{"formula": "interstitial H in amorphous In-Hf oxide (In:Hf = 5:1)", "case": "155-atom sample no. 1", "xc": "r2SCAN + transition-state theory", "remark": "a learned potential made the glass; the activation energy is too high, to judge by measurements on In-Ga-Zn oxides", "log10 of the defect diffusion coefficient in cm²/s for charge state +1 at 100 °C": -18.1, "log10 of the defect diffusion coefficient in cm²/s for charge state +1 at 200 °C": -14.6, "log10 of the defect diffusion coefficient in cm²/s for charge state +1 at 300 °C": -12.3, "log10 of the defect diffusion coefficient in cm²/s for charge state +1 at 400 °C": -10.6}
{"formula": "H at an interstitial site of a-InGaSnZnO (In:Ga:Sn:Zn = 2:1:1:2)", "case": "145-atom cell, configuration 1", "xc": "HSE06 + transition-state theory with r2SCAN prefactors", "remark": "a learned potential made the glass; the activation energy is too high, to judge by measurements on In-Ga-Zn oxides", "log10 of the defect diffusion coefficient in cm²/s for charge state +1 at 100 °C": -19.3, "log10 of the defect diffusion coefficient in cm²/s for charge state +1 at 200 °C": -15.5, "log10 of the defect diffusion coefficient in cm²/s for charge state +1 at 300 °C": -13.0, "log10 of the defect diffusion coefficient in cm²/s for charge state +1 at 400 °C": -11.2}